First-principles data

Q: What does rVV10 give for C4H5BrClN3 in P-1, no. 2 (remark: doubtful)?
A: The electron effective mass m* is 4.08 m_0.

Q: What does r2SCAN give for BP in P6_3/mmc, no. 194?
A: The electron effective mass m* is 0.43 m_0.
Experiment gives BP (zincblende, F-43m) an electron mass of 0.67 m_e (300 K).